PBEsol+D3(BJ) predicts that SrMg2Sb2 (#139) has a highest Gamma-point phonon wavenumber of the calculated cell of 320.9 cm⁻¹. r2SCAN predicts that CsRbAu2F8 (Imm2) has a highest Gamma-point phonon wavenumber of the calculated cell of 590.1 cm⁻¹. r2SCAN+D4 predicts that CsSiH2 (#5) has a highest Gamma-point phonon wavenumber of the calculated cell of 1938 cm⁻¹. r2SCAN predicts that ZrTiCl6 (#225) (remark: not the ground state; doubtful: the result may have an error that comes from the set-up or the analysis) has a highest Gamma-point phonon wavenumber of the calculated cell of 296.3 cm⁻¹. HSE06 predicts that KLi2As (Pmmn) has a highest Gamma-point phonon wavenumber of the calculated cell of 449.3 cm⁻¹. r2SCAN+D3(BJ) gives ZnAt2 (#15) a highest Gamma-point phonon wavenumber of the calculated cell of 185.8 cm⁻¹. PBEsol gives ZnCN2 (R-3m) a highest Gamma-point phonon wavenumber of the calculated cell of 2048 cm⁻¹. HSE06+D3 gives MgAsSe3 (R-3) a highest Gamma-point phonon wavenumber of the calculated cell of 321.6 cm⁻¹.